r²SCAN run on PtTa2O6 (P4_2/mnm, no. 136) (remark: doubtful: a missing or small moment may come from starting with too little spin, or none) finished: density of states within about 0.4 eV of the Fermi energy = 0.433 states/eV per atom
PBEsol run on CaY3Zn8 (R3m, no. 160) finished: volume per atom = 18 Å^3/atom
PBEsol run on Li2Ta2SeO3 (P3m1, no. 156) finished: volume per atom = 11 Å^3/atom
r²SCAN run on Ba2PtCu (P2_1/m, no. 11) finished: formation enthalpy = -0.5 eV atom⁻¹
r²SCAN run on LaRuIrAsP (C222_1, no. 20) finished: density of states within about 0.4 eV of the Fermi energy = 0.464 states/eV per atom
r²SCAN+D3(BJ) run on PtV2SnS8 (P2/m) finished: net magnetization = 0.2 Bohr magnetons per atom
r²SCAN+D3(BJ) run on HfSn3S4Se2Te2 (Cm, no. 8), under biaxial strain of -1.6% in the (001) plane finished: density of states within about 0.4 eV of the Fermi energy = 0.194 states/eV per atom, E_strain = 2.686 meV atom⁻¹, average in-plane normal stress (+ tensile, − compressive) = -0.991 GPa
r²SCAN run on GeSe2 (P4_12_12, no. 92) finished: volume per atom = 28 Å^3/atom
SG4 run on Cu2Zn3Ga3 (R32, no. 155) finished: density of states within about 0.2 eV of the Fermi energy = 0.183 states/eV per atom
HSE06 run on Ta4Ru3 (P6/mmm, no. 191) finished: density of states within about 0.2 eV of the Fermi energy = 0.702 states/eV per atom
PBEsol run on Sc2CoSnGe (C2/m) finished: volume per atom = 18 Å^3/atom
LDA run on PbCd5S4Se2 (P3m1, no. 156) (remark: doubtful: it includes the strain energy of another functional's geometry) finished: formation enthalpy = -0.5 eV atom⁻¹